Calculated properties

Calculations on the gas-phase reaction Al(mmp)3 → Al(mmp)2 + mmp (mmp: 1-methoxy-2-methyl-2-propoxo) with PBE0-D3(BJ) yield a shortest Al-O distance to the leaving group in the reactant geometry of 1.711 Å, a maximum Al-O distance to the leaving ligand in the reactant of 3.557 Å, a total Wiberg-Mayer bond order to the dissociating ligand of 0.70, a relaxed force constant of the dissociating bond of 338 N/m, a net Bader charge on the leaving group in the reactant of -0.85 e and an electronic dissociation energy to unrelaxed fragments of 521 kJ/mol.